Calculated properties

Compound  Symmetry  Method  Electronic density of states near the Fermi level (within about 0.4 eV) [states/eV per atom]
hexagonal Au3 Sr1 Zn2  P6/mmm  BEEF-vdW  0.389